{"formula": "Th5N4H8", "sg": "No. 12", "xc": "DFT (r2SCAN)", "average volume per atom [Å³/atom]": 13.4}
{"formula": "Pd-Cu-Ag-Au compound Pd2Cu10AgAu11", "sg": "No. 123", "xc": "DFT (r2SCAN)", "incompressibility [GPa]": 156}
{"formula": "CuPd2WTe4", "sg": "P-42m", "case": "(001) surface", "xc": "r2SCAN+rVV10", "surface energy per unit area [J/m^2]": 0.55}
{"formula": "Lu2Hf2ZrC2N3", "sg": "No. 139", "case": "(001) surface, slab: large", "xc": "DFT (r2SCAN)", "r2SCAN Ead(CO) [eV]": -1.08}
{"formula": "Nb(SeO3)F3", "sg": "No. 143", "xc": "r2SCAN+rVV10", "magnetic moment per atom [Bohr magnetons per atom]": 0.00}
{"formula": "Cs2NaBiCl6", "sg": "Fm-3m", "xc": "r2SCAN+rVV10", "self-trapped hole (STH) binding energy [eV]": 0.63, "STH level depth [eV]": 1.46}
{"formula": "CoCu4Ge", "sg": "P21/m", "case": "(100) surface, slab: large", "xc": "DFT (r2SCAN)", "energy of hydrogen adsorption with the regularized-restored SCAN (r²SCAN) functional [eV]": -0.44, "energy of chlorine adsorption with the regularized-restored SCAN (r²SCAN) functional [eV]": -1.33, "r²SCAN adsorption energy difference ΔE_H* − ΔE_Cl* [eV]": 0.89}
{"formula": "Na-La compound Na2La7", "sg": "No. 164", "case": "face: (0 0 1)", "xc": "r2SCAN+rVV10", "{0001} Wulff area fraction [%]": 59}